First-principles data

1. monoclinic TiTa$_{2}$NbC$_{2}$ (Pm): HSE06 N(E) within ~0.2 eV of E$_{F}$ 0.458 states/eV per atom
2. tetragonal ZrTiNi$_{2}$Ge$_{4}$ (P4mm): PBEsol+SOC N(E) within ~0.2 eV of E$_{F}$ 0.703 states/eV per atom
3. trigonal Ti$_{2}$MoVN$_{4}$ (P3m1), on the lattice of Cr2MoVN4: LDA N(E) within ~0.2 eV of E$_{F}$ 0.624 states/eV per atom
4. tetragonal TiVSi (P4/nmm), +2% uniaxial strain along [100]: r2SCAN+rVV10 N(E) within ~0.2 eV of E$_{F}$ 0.499 states/eV per atom
5. cubic ScIrNiIn (F$\bar{4}$3m): optPBE-vdW N(E) within ~0.2 eV of E$_{F}$ 0.623 states/eV per atom, average v$_{F}$ 4.582 10⁵ m/s
6. hexagonal Zn$_{2}$SbTe (P$\bar{6}$m2): PBEsol N(E) within ~0.2 eV of E$_{F}$ 0.350 states/eV per atom, Drude ħω_p (rms average over x, y and z) 6.067 eV, bare in-plane plasma frequency ω$_{p}$,ab 6.851 eV, ħω_p,c 4.072 eV, bulk resistivity × MFP, directional mean 13.33 10⁻¹⁶ Ω m², basal-plane resistivity scaling figure of merit (ρ$_{0λ}$) 10.27 10⁻¹⁶ Ω m²
7. hexagonal NiB$_{2}$ (P6$_{3}$/mmc): optB88-vdW N(E) within ~0.2 eV of E$_{F}$ 0.450 states/eV per atom
8. tetragonal CaTiPt$_{2}$Ga (I$\bar{4}$m2): HISS N(E) within ~0.2 eV of E$_{F}$ 0.609 states/eV per atom
9. RuTi3CN (Amm2), on the lattice of HfTi3CN: vdW-DF N(E) within ~0.2 eV of E$_{F}$ 0.669 states/eV per atom
10. tetragonal TiAl$_{2}$Si (I4/mmm): HISS+SOC N(E) within ~0.2 eV of E$_{F}$ 0.314 states/eV per atom, average v$_{F}$ 4.770 10⁵ m/s
11. tetragonal CuPt (P4/mmm): HSE12s N(E) within ~0.2 eV of E$_{F}$ 0.385 states/eV per atom, average v$_{F}$ 8.309 10⁵ m/s
12. hexagonal YCuP (P$\bar{6}$2m): vdW-DF-cx N(E) within ~0.2 eV of E$_{F}$ 0.837 states/eV per atom
13. tetragonal AlLaZnIn$_{2}$ (I$\bar{4}$m2): OFR2 N(E) within ~0.2 eV of E$_{F}$ 0.327 states/eV per atom
14. Hf3NbCN3 (Immm), on the lattice of Hf3ZrCN3: r2SCAN+SOC N(E) within ~0.2 eV of E$_{F}$ 0.285 states/eV per atom
15. BaAg2MoS4 (I222): BEEF-vdW (remark: not the ground state) N(E) within ~0.2 eV of E$_{F}$ 0.063 states/eV per atom, spin polarisation of the electronic states near the Fermi level 20.71 %, max. atomic spin moment m$_{s}$ 1.450 Bohr magnetons
16. tetragonal TaRu$_{4}$Al$_{3}$ (P4/mmm): LDA N(E) within ~0.2 eV of E$_{F}$ 0.562 states/eV per atom